First-principles data

According to PBEsol on HSE06 geometries, the divacancy (V_{C}–V_{C}) in diamond (carbon) (charge -1, spin 1/2, about Cs symmetry, nucleus: C with 3 C at 1.50 Å, 2.64 Å from the atom with the most spin) (remark: may be spin-contaminated) has an isotropic ¹³C hyperfine coupling a of 164 MHz, an axial ¹³C hyperfine coupling b (A∥ = a + 2b) of 29.8 MHz and a net spin on the atom (in its Voronoi cell) of 0.293 electrons. According to DD-PBE0 on HSE06 geometries, a C–Al defect pair (C_{Si}–Al_{Si}) in 4H-silicon carbide (4H polytype, charge 0, spin 1/2, on the quasi-cubic site of Si and the quasi-cubic site of Si, about C1 symmetry, nucleus: C with 4 Si at 1.88 to 1.90 Å, 2.99 Å from the atom with the most spin) has an isotropic ¹³C hyperfine coupling a of 7.79 MHz, an axial ¹³C hyperfine coupling b (A∥ = a + 2b) of 8.82 MHz and a net spin on the atom (in its Voronoi cell) of 0.078 electrons.